Crystal	System	Method	Remark	C_Q (e²qQ/h) of ¹¹⁵In [MHz]	Asymmetry parameter η of the electric field gradient tensor
a-InGaZnO4 cooled at a rate of 270 × 10¹² K/s	In atom (bonded to 6 O at 2.14 to 2.37 Å), defect-free, quenched sample 4	r2SCAN	such values missed their lab check, which had only other elements; a learned potential made the glass	249	0.05